Compound & Space group & Method & Reaction exothermicity with solid iron [eV per atom] & Mass of Fe taken up in step 1 relative to initial sample mass [%] \\
\hline
cubic uranium zirconium nitride U3ZrN4 & #221 & r2SCAN meta-GGA & 0.00 & 0.0 \\
WMoC & P31m & r2SCAN meta-GGA & 0.00 & 0.0 \\
U11C4S4 & C2/m & r2SCAN meta-GGA & 0.00 & 0.0 \\
tetragonal UOS & #129 & r2SCAN meta-GGA & 0.00 & 0.0 \\